{"compound": "a single Ir adatom on Ir(111) under 3% of biaxial tension", "method": "transition-state theory on RPBE with r2SCAN+rVV10's prefactor", "remark": "not checked against measurements", "rate per path of hopping in the easiest direction (25 °C) [s⁻¹]": 9.1, "rate per path of hopping in the easiest direction (100 °C) [s⁻¹]": 1900, "rate per path of hopping in the easiest direction (250 °C) [s⁻¹]": 860000, "rate per path of hopping in the easiest direction (400 °C) [s⁻¹]": 2.5e+07}
{"compound": "Co/Ta(110) (single adatom, 1.5% biaxial compression)", "method": "transition-state theory on PBEsol with r2SCAN+rVV10's prefactor", "remark": "not checked against measurements; functionals disagree on its spin", "rate per path of hopping in the easiest direction (25 °C) [s⁻¹]": 2500, "rate per path of hopping in the easiest direction (100 °C) [s⁻¹]": 160000, "rate per path of hopping in the easiest direction (250 °C) [s⁻¹]": 1.8e+07, "rate per path of hopping in the easiest direction (400 °C) [s⁻¹]": 2.5e+08}
{"compound": "Mo adatom on pseudomorphic 2 ML Zn/Cu(111)", "method": "transition-state theory on PBEsol with r2SCAN+rVV10's prefactor", "remark": "not checked against measurements; the adatom is metastable, as it's lower once it enters or rearranges the surface; functionals disagree on its spin; the added element's arrangement is assumed", "rate per path of hopping in the easiest direction (25 °C) [s⁻¹]": 320, "rate per path of hopping in the easiest direction (100 °C) [s⁻¹]": 40000, "rate per path of hopping in the easiest direction (250 °C) [s⁻¹]": 1e+07, "rate per path of hopping in the easiest direction (400 °C) [s⁻¹]": 2.1e+08}
{"compound": "lone Ru ad-atom on Rh(110)", "method": "transition-state theory on r2SCAN+rVV10 with PBEsol's prefactor", "remark": "this method missed its lab check on barriers; functionals disagree on its spin; the slab's magnetism may be an artefact", "rate per path of hopping in the easiest direction (25 °C) [s⁻¹]": 18, "rate per path of hopping in the easiest direction (100 °C) [s⁻¹]": 2700, "rate per path of hopping in the easiest direction (250 °C) [s⁻¹]": 840000, "rate per path of hopping in the easiest direction (400 °C) [s⁻¹]": 2e+07}
{"compound": "individual Mo adatom on W(110) at +3% (tensile) in-plane biaxial strain", "method": "transition-state theory on RPBE with r2SCAN+rVV10's prefactor", "remark": "not checked against measurements", "rate per path of hopping in the easiest direction (25 °C) [s⁻¹]": 0.030, "rate per path of hopping in the easiest direction (100 °C) [s⁻¹]": 18, "rate per path of hopping in the easiest direction (250 °C) [s⁻¹]": 26000, "rate per path of hopping in the easiest direction (400 °C) [s⁻¹]": 1.5e+06}
{"compound": "isolated Co adatom on a pseudomorphic Au monolayer on Ru(0001)", "method": "transition-state theory on RPBE with r2SCAN+rVV10's prefactor", "remark": "not checked against measurements; the added element's arrangement is assumed", "rate per path of hopping in the easiest direction (25 °C) [s⁻¹]": 3.2e+10, "rate per path of hopping in the easiest direction (100 °C) [s⁻¹]": 7.6e+10}
{"compound": "isolated Ru adatom on a pseudomorphic Ni monolayer on Co(0001)", "method": "transition-state theory on r2SCAN+rVV10 with RPBE's prefactor", "remark": "not checked against measurements; the added element's arrangement is assumed; only a scale, as the barrier is under 3 kT", "rate per path of hopping in the easiest direction (250 °C) [s⁻¹]": 1.4e+11, "rate per path of hopping in the easiest direction (400 °C) [s⁻¹]": 2.5e+11}
{"compound": "single Mo adatom on the Mo_0.75Au_0.25 surface alloy on Mo(110) (alloyed in the top layer only)", "method": "transition-state theory on r2SCAN+rVV10", "remark": "not checked against measurements; the adatom is metastable, as it's lower once it enters or rearranges the surface; the added element's arrangement is assumed", "rate per path of hopping in the easiest direction (25 °C) [s⁻¹]": 4.6e-12, "rate per path of hopping in the easiest direction (100 °C) [s⁻¹]": 2.7e-07, "rate per path of hopping in the easiest direction (250 °C) [s⁻¹]": 0.076, "rate per path of hopping in the easiest direction (400 °C) [s⁻¹]": 79}
{"compound": "O adatom on bare TiN(100)", "method": "transition-state theory on RPBE", "remark": "the same calculation in r2SCAN+rVV10 missed its lab check on barriers; the program warned about an electronic state; the prefactor is assumed, and may be tenfold off", "rate per path of hopping in the easiest direction (25 °C) [s⁻¹]": 4.5e-06, "rate per path of hopping in the easiest direction (100 °C) [s⁻¹]": 0.025, "rate per path of hopping in the easiest direction (250 °C) [s⁻¹]": 500, "rate per path of hopping in the easiest direction (400 °C) [s⁻¹]": 130000}